r²SCAN predicts that monoclinic CeNiC₂ (Cc, No. 9) (NSP calculation) has a ΔH_f of -0.29 eV per atom. r²SCAN predicts that ZrAl3C3 (R3m) has a ΔH_f of -0.40 eV per atom. r²SCAN predicts that monoclinic Hf₆Cu₃Al₄ (C2/m, No. 12) has a ΔH_f of -0.37 eV per atom. r²SCAN gives monoclinic NaPS₃ (P2₁/m, No. 11) a ΔH_f of -0.70 eV per atom. GGA-PBE predicts that tetragonal Mo₄Ni₃Ga₂ (I4/mmm, No. 139) has a ΔH_f of -0.06 eV per atom. r²SCAN predicts that orthorhombic MgNiSi (Ama2, No. 40) (NSP calculation) has a ΔH_f of -0.41 eV per atom. r²SCAN+rVV10 gives Li2HfI6 (R3) a ΔH_f of -1.17 eV per atom. r²SCAN+rVV10 gives tetragonal CoTeO₄ (I4₁md, No. 109) a ΔH_f of -1.18 eV per atom. r²SCAN gives CsK2Pd2H3 (I4/mmm) a ΔH_f of -0.25 eV per atom. HSE predicts that rhombohedral LiOCN (R3m, No. 160) has a ΔH_f of -0.99 eV per atom. r²SCAN+rVV10 predicts that half-Heusler TiPdSn has a ΔH_f of -0.64 eV per atom. r²SCAN gives Hf6Pt2O (I4/mmm) a ΔH_f of -1.11 eV per atom. r²SCAN+rVV10 gives monoclinic HgIBr (P2₁, No. 4) a ΔH_f of -0.43 eV per atom. GGA-PBE gives tetragonal SrPdF₄ (I4/mcm, No. 140) a ΔH_f of -2.57 eV per atom. r²SCAN+U gives orthorhombic Co₄Cr₁₆O₃₉ (Pmm2, No. 25) a ΔH_f of -1.84 eV per atom. r²SCANh gives triclinic HgHf(BO₃)₂ (P1, No. 1) a ΔH_f of -2.42 eV per atom.